crystal; method; remark; result
R-3m Bi4Se3(0001) on Pm-3m ZrRu(100); r2SCAN+rVV10; -; "work of separation 2.85 J/m²; shortest distance across 2.61 Å; contact potential 0.858 eV"
I41/amd Sn(101) on R-3m B6O(10-11); r2SCAN+rVV10; this method failed a lab check: work of separation; work of separation 2.33 J/m²
film of tetragonal NbRu(101) on body-centered cubic W(110), lattice match 2; r2SCAN+rVV10; -; "work of separation 6.08 J/m²; shortest distance across 2.62 Å; contact potential -0.523 eV"
Pm-3m YZn(100) on I-42d CaGeN2(001); r2SCAN+rVV10; this method failed a lab check: work of separation; work of separation 2.78 J/m²
film of trigonal Ge2Sb2Te5(0001) on M-GdNbO4(010); r2SCAN+rVV10; -; "work of separation 0.346 J/m²; shortest distance across 3.14 Å; interface dipole -0.190 eV"
film of tetragonal TeO2(100) on hexagonal MgTe(11-20), lattice match 3; r2SCAN+rVV10; -; "work of separation 0.759 J/m²; shortest distance across 1.92 Å; interface dipole -1.50 eV"
Ag(111)–PbWO4(001) interface; r2SCAN+rVV10; this method failed a lab check: a work of adhesion's change between two substrates; "work of separation 0.530 J/m²; work of adhesion (at most twice the metal's surface energy) 0.525 J/m²; contact angle 125 degrees"
film of t-HfO2(001) on cubic SrO(100), lattice match 2; r2SCAN+rVV10; -; "work of separation 0.843 J/m²; shortest distance across 1.96 Å; interface dipole 1.86 eV"
film of cubic CoSi2(110) on B1 HoAs(100); r2SCAN+rVV10; -; "work of separation 1.64 J/m²; shortest distance across 2.50 Å; contact potential 0.968 eV"
film of tetragonal FeGa3(001) on tetragonal KN3(001); r2SCAN+rVV10; -; "work of separation 0.425 J/m²; shortest distance across 2.11 Å; interface dipole 0.611 eV"
film of tetragonal Hf2Si(101) on rhombohedral RbSmS2(10-11), lattice match 2; r2SCAN+rVV10; this method failed a lab check: work of separation; work of separation 0.832 J/m²
film of cubic GaAs(110) on cubic BaO(100), lattice match 2; r2SCAN+rVV10; -; "work of separation 0.316 J/m²; shortest distance across 3.43 Å; interface dipole 0.754 eV"
film of tetragonal LaOF(001) on cubic CaS(100); r2SCAN+rVV10; -; "work of separation 1.43 J/m²; shortest distance across 2.19 Å; interface dipole 1.18 eV"
film of cubic perovskite KMgH3(110) on tetragonal SnO2(110), lattice match 2; r2SCAN+rVV10; -; "work of separation 1.84 J/m²; shortest distance across 1.71 Å; interface dipole -1.47 eV"
Ag(111) on HfO2(111) (baddeleyite structure); r2SCAN+rVV10; this method failed a lab check: a work of adhesion's change between two substrates; "work of separation 0.690 J/m²; work of adhesion (at most twice the metal's surface energy) 0.693 J/m²; contact angle 116 degrees"
film of bct In(001) on cubic KCl(100); r2SCAN+rVV10; this method failed a lab check: work of separation; work of separation 0.227 J/m²